{"formula": "one calcium atom on an unsupported 1H-WS2 monolayer with a pair of sulfur vacancies stacked directly above one another in the two faces", "xc": "RPBE on r²SCAN+rVV10 geometries", "remark": "the same calculation in r2SCAN+rVV10 missed its lab check", "binding energy (at its deepest site, against the free atom, positive if bound) [eV]": 2.37, "energy relative to the free atom (at the transition state for passing through) [eV]": 5.20, "energy relative to an adatom on the pristine sheet (at its deepest site) [eV]": -2.12, "energy relative to an adatom on the pristine sheet (at the transition state for passing through) [eV]": 5.45}
{"formula": "electron-impact polar dissociation of MoO gas to O⁻ + Mo⁺", "xc": "PBE0-D3(BJ)//ωB97X-D3(BJ)", "remark": "not checked against measurements", "thermochemical threshold energy at 0 K [eV]": 10.87}